melt-quenched amorphous InGaZnO4 (quench rate 270 K/ps), O atom (neighbours Ga at 1.84 Å (which has 4 O), In at 2.07 Å (5 O), In at 2.17 Å (5 O)), melt-quench model no. 1, without defects, 1 eV smearing, energy calibration from the experimental ZnO peak position | r2SCAN with half a core hole (remark: such values missed their lab check; a learned potential made the glass) | energy of the 5th of 5 peaks in the oxygen K-edge X-ray absorption spectrum 543.9 eV